First-principles data

| Formula | Case | Theory | Remark | XPS chemical shift of Zr 3d5/2 from the substrate component [eV] |
|---|---|---|---|---|
| bare m-ZrO$_{2}$($\bar{1}$11) surface | surface Zr atom (bonded to 5 O, and to I of the adsorbate; 0.8 Å below the adsorbate-free surface's top heavy atom) beside reacted TiI4 (split into I3Ti (on O and Zr) and I (on Zr)), adsorbate coverage of 0.75 per nm² | PBEsol ΔSCF on r2SCAN+rVV10 geometries | its lab check passed, but had no case like this; other products may be lower; less sure for a transition metal in a compound | -0.16 |